DFT results

Q: What does r2SCAN give for NiYCa (010) [#63] (no spin)?
A: The surface energy is 0.45 J/m².

Task: estimate the r2SCAN+U result for VMgO$_{3}$ [#63].
Answer: shear modulus 37 GPa and Young's modulus 100 GPa

Task: estimate the r2SCAN result for CrNa$_{2}$F$_{4}$ (10$\bar{2}$) [#14].
Answer: surface energy 0.27 J/m²

Task: estimate the r2SCAN+rVV10 result for HgAg$_{2}$TeBr$_{2}$ (100) [#36].
Answer: surface energy 0.25 J/m²

Task: estimate the diffusion Monte Carlo on cohesion (with LDA's fixed nodes) result for KAsF$_{6}$ [#148].
Answer: cohesive energy by diffusion Monte Carlo 3.84 eV per atom

Task: estimate the HSE06 result for Ni$_{2}$GeO$_{4}$ [#227].
Answer: Young's modulus in HSE06 241 GPa, shear modulus in HSE06 92 GPa and bulk modulus 206.5 GPa
Experiment gives it a bulk modulus of 203 GPa.

Q: What does r2SCAN give for TiSc$_{3}$O$_{6}$ (11$\bar{2}$0) [#148]?
A: The surface energy is 1.34 J/m².

Q: What does PBEsol+DMFT at 600 K give for epsilon-NbN [P63/mmc]?
A: The magnetic ions' share of the states at the poorer edge of the gap by DMFT, taken as 0 if there is no gap or a wide band sets it is 0.00 %.